Computed values

C11H12N2O2 in P-1
functional: r2SCAN+rVV10 shifted to the HSE06 gap
long-wavelength refractive index: 1.76
high-frequency dielectric constant: 3.11
refractive index at 589 nm: 1.82
long-wavelength Δn: 0.319
refractive-index anisotropy at 589 nm: 0.360
Abbe value: 18

C$_{13}$H$_9$I$_4$N in P$\bar{1}$
functional: r2SCAN+rVV10
2p orbital population per C atom (occupied states): 2.7
normalized first moment of the occupied C 2p projected density of states about the VBM: -5.48 eV
1s orbital population per H atom (occupied states): 0.6
normalized first moment of the occupied H 1s projected density of states about the VBM: -6.40 eV
2p orbital population per N atom (occupied states): 2.4
normalized first moment of the occupied N 2p projected density of states about the VBM: -6.79 eV

LaRhAl$_5$ in P4/mmm
functional: DFT (r2SCAN)
minimum rhodium–aluminum bond distance d$_{min}$: 2.55 Å
minimum lanthanum–aluminum bond distance d$_{min}$: 3.08 Å

Cu$_2$HfGa in P6$_3$/mmc
functional: DFT (r2SCAN)
minimum copper–gallium bond distance d$_{min}$: 2.50 Å
minimum copper–hafnium bond distance d$_{min}$: 2.71 Å